When solid Si3O2Cl8 (SMILES Cl[Si](Cl)(Cl)O[Si](Cl)(Cl)O[Si](Cl)(Cl)Cl) (molecular crystal, space group Pnma, 4 formula units per primitive cell) is calculated with rev-vdW-DF2 (remark: this method missed its lab check on differences between like compounds; melting and decomposition are ignored; this functional's sublimation energies depend on the pseudopotentials), the log10 VP (Pa, 0 °C) is -0.8.
We ran DFT-r2SCAN on an In atom (bonded to 5 O; 2.90 Å from the defect) at an O vacancy (charge +2; the missing O was bonded to 2 In and 2 Zn; nearest metals Zn at 2.0 Å, In at 2.4 Å, Zn at 2.6 Å, In at 2.9 Å and Zn at 3.3 Å) in amorphous In-Zn oxide (In:Zn = 1:5) (remark: such values missed their lab check, which had only other elements; a learned potential made the glass) and found that its C_Q (e²qQ/h) of ¹¹⁵In is 209 MHz and its quadrupolar asymmetry parameter ηQ is 0.47.
When one impact of a neutral 25 eV Kr atom on CH3-functionalized amorphous SiO2 (4.1 Si-CH3 per nm²) (incident along the normal, on a line that passes 0.98 Å from H 1.2 Å above the top and 1.54 Å from H 1.4 Å above the top, slab at 0 K, depths below the host's highest atom, negative above it) is calculated with r2SCAN molecular dynamics (remark: the total energy wasn't well conserved; one trajectory, not a mean; a learned potential made the glass), the projectile kinetic energy Ek at time 50.8 fs is 10.93 eV, the projectile kinetic energy Ek at time 64.5 fs is 7.87 eV, the projectile kinetic energy Ek at time 174.6 fs is 5.14 eV, the projectile kinetic energy Ek at time 349.4 fs is 2.18 eV, the projectile kinetic energy Ek at time 489.4 fs is 1.52 eV and the projectile kinetic energy Ek at time 668.7 fs is 2.07 eV.
When the saddle point of the gas-phase PtCl2(CO)2 + CH3C(O)OH → Pt(CH3C(O)O)Cl(CO)2 + HCl protolysis step (singlet path, step 1 of 2) is calculated with ωB97X-D3(BJ), the scissile Pt–Cl bond distance is 2.68 angstrom, the Mayer bond index of the Pt-Cl bond that the reaction cleaves is 0.36, the scissile H–O bond distance is 1.03 angstrom, the Mayer bond index of the H-O bond that the reaction cleaves is 0.76, the d(Pt–O) for the bond formed by the reaction is 2.14 angstrom and the Mayer bond index of the Pt-O bond that the reaction creates is 0.34.